r²SCAN gives Ac2WN4 [C2/m] a W–N nearest-neighbor distance of 1.85 Å and an Ac–N nearest-neighbor distance of 2.53 Å. r²SCAN gives orthorhombic Zn3IrSr4 [Pmm2, No. 25] an Ir–Zn nearest-neighbor distance of 2.51 Å, a nearest-neighbour Zn–Zn distance of 2.56 Å, a Sr–Ir nearest-neighbor distance of 3.08 Å and a Sr–Zn nearest-neighbor distance of 3.14 Å. r2SCAN+rVV10 gives trigonal NpMgRbBr6 [P-31c, No. 163] a Mg–Br nearest-neighbor distance of 2.68 Å, a Np–Br nearest-neighbor distance of 2.90 Å and a Rb–Br nearest-neighbor distance of 3.36 Å. r²SCAN gives orthorhombic SnIn2Ir3Y3 [Amm2, No. 38] an Ir–Sn nearest-neighbor distance of 2.70 Å, an Ir–In nearest-neighbor distance of 2.78 Å and an Y–Ir nearest-neighbor distance of 2.98 Å. r²SCAN predicts that hexagonal Ir3Co3Mo2 [P-6m2, No. 187] has a Mo–Co nearest-neighbor distance of 2.62 Å, a Co–Ir nearest-neighbor distance of 2.63 Å and a Mo–Ir nearest-neighbor distance of 2.65 Å. r²SCAN predicts that Zr2Ge [P-62m] has a Zr–Ge nearest-neighbor distance of 2.70 Å. r²SCAN predicts that tetragonal Pd5ScGe [P4/mmm, No. 123] has a Pd–Ge nearest-neighbor distance of 2.49 Å and a Sc–Pd nearest-neighbor distance of 2.81 Å. r²SCAN gives rhombohedral WV4 [R-3m, No. 166] a nearest-neighbour V–V distance of 2.59 Å and a V–W nearest-neighbor distance of 2.60 Å.